Computed values

* CsCuTc2O8 (No. 147): r2SCAN m_e* 2.70 mₑ
* C16H14N2O10 (No. 2): r2SCAN+rVV10 m_e* 4.20 mₑ